Simulation summary

Ti3VC3N (Pm-3m) by r2SCAN meta-GGA → K0 287 GPa
BeFe2O4 (beryllium ferrite) (Fd-3m, #227) by r2SCAN meta-GGA → K0 197 GPa
Na2PdAs2 (Cmcm, #63) by r²SCAN+rVV10 → K0 32 GPa
ZnNi2TeO6 (R3) by r2SCAN meta-GGA → K0 173 GPa
VPtB (Cmcm, #63) by r2SCAN meta-GGA → K0 260 GPa
CsNaBiSb (P212121, #19) by r²SCAN+rVV10 → K0 14 GPa
Bi2CuO4 (P4/ncc) by r²SCAN+rVV10 → K0 68 GPa
PdAu2Bi3 (P63mc) by r2SCAN meta-GGA → K0 81 GPa
VRuPt (I41/amd, #141) by r2SCAN meta-GGA → K0 260 GPa
Tm2NiSiO6 (P21/c, #14) by DFT (PBE) → K0 192 GPa
CaAu7Si2 (Cmmm, #65) by r2SCAN meta-GGA → K0 121 GPa
SrZn2N2 (P-3m1, #164) by r²SCAN+rVV10 → K0 126 GPa